DFT (r2SCAN) predicts that VZr2S2Se4 [No. 156] has a density of states within about 0.2 eV of the Fermi level of 0.257 states/eV per atom, a spin polarisation near the Fermi level of 76.11 % and a largest spin moment on one atom of 1.436 μB.
PET-OMat-S+D3(BJ) (machine-learned potential) predicts that CaNb2O6 [C2/m] has a shear modulus (Hill average) of 47.73 GPa, a Young's modulus (Hill average) of 122.9 GPa, a highest zone-centre vibration of the computed cell of 839.5 cm⁻¹, a Poisson's ratio (Hill average) of 0.288, a longitudinal speed of sound in a polycrystal of 6.156 km/s and a transverse speed of sound in a polycrystal of 3.360 km/s.
DFT-PBEsol gives cesium sodium osmium oxide (CsNaOsO4) [No. 82] (remark: without LO-TO splitting) a highest zone-center phonon frequency of 888 cm-1.
PET-MAD-S 1.6 (machine-learned potential) gives Al2Zn4Ba2SiGe [No. 38] a lowest optical phonon at the zone centre (negative if imaginary) of 41.42 cm⁻¹.
DFT-PBEsol gives bismuth ruthenium aluminum oxide (Bi2RuAlO6) [No. 148] a volume of 11.5 Å³/atom.
DFT (r2SCAN) gives barium cobalt silver carbide (Ba2CoAgC) [No. 123] (at a pressure of 6 GPa) a volume of 22.7 Å³/atom.
r2SCAN+rVV10 predicts that HfNi6Al intermetallic [No. 187] has a density of states within about 0.2 eV of the Fermi level of 0.931 states/eV per atom.
MACE-MPA-0 (machine-learned potential) predicts that NbRu2Cu intermetallic [No. 123] (remark: doubtful: it relaxed to a cell whose proportions differ from the given one's by over 8%; without LO-TO splitting) has a highest zone-center phonon frequency of 227 cm-1.
DFT-PBEsol gives Ti2MoSi [Ama2] a bulk modulus of 178 GPa.
MACE-MPA-0 (machine-learned potential) gives LaNiCuGa [R3m] a lowest optical phonon at the zone centre (negative if imaginary) of 72.15 cm⁻¹.
DFT-PBEsol predicts that copper carbide (Cu3C) [No. 182] has a calculated band gap of 0.00 eV.
vdW-DF-C09 predicts that TiCr2SiC4 [P3m1] has a calculated band gap of 0.00 eV.
Hartree-Fock gives AlGa3As2Sb2 [No. 160] (ε_[1-100] = -2%, uniaxial) a volume of 26.6 Å³/atom.
Measurements on unstrained Cu2ZnSiS4 (wurtz-stannite, Pmn21) find a smallest direct gap of 3.32 eV (300 K). evGW0@r2SCAN predicts that orthorhombic copper zinc silicon sulfide (ε_[001] = +1.5%, uniaxial) has a calculated smallest direct gap of 2.426 eV.
MS0 gives HfRhCuAl intermetallic [No. 216] a formation energy of -0.72 eV/atom.
DFT (r2SCAN) gives barium calcium telluride (Ba3CaTe4) [No. 65] ((001) plane strained biaxially by -2%) a static dielectric constant of 12.2.